## CsKRuF6 (space group Cm)
r²SCAN results
energy separation to the next valence band of the same spin: 0.72 eV

## PbWF5 (space group C2/c)
r2SCAN+U results
energy separation to the next valence band of the same spin: 0.00 eV

## manganese(II,III) oxide (space group I4_1/a)
r2SCAN+U results
energy separation to the next valence band of the same spin: 0.02 eV

## La6MnBr10 (space group P-1)
r2SCAN+rVV10 results
energy separation to the next valence band of the same spin: 0.03 eV